Computed values

r²SCAN + transition-state theory with a kT/h prefactor predicts that an O vacancy near the interface of amorphous HfO2 on amorphous SiO2 (5.4 Å into the amorphous SiO2 from interface 1, total charge 0, reaction: Si-Si + H2 → Si-H + H-Si) (remark: one path at one site in one model; not checked against measurements) has a log10 of the zero-point-corrected forward rate per second (at 125 °C) of -29.9 and a log10 of the zero-point-corrected forward rate per second (at 400 °C) of -12.2.